Calculated properties

Calculations on tetragonal Li2 O1 (P4_2/mnm) with r²SCAN yield a bulk-to-shear modulus ratio of 2.34, a longitudinal wave velocity of 7.95 km/s, a sound velocity vT (shear mode) of 4.15 km/s, an average sound velocity of 4.64 km/s, a Debye temperature θD of 657 K and a glass limit of κ_lat of 2.0 W/m·K.